Computed values

crystal; symmetry; system; theory; theoretical lowest direct bandgap [eV]
SSeZn2; P3m1; +0.5% axial strain in the [0001] direction; HSE06@PBE; 2.463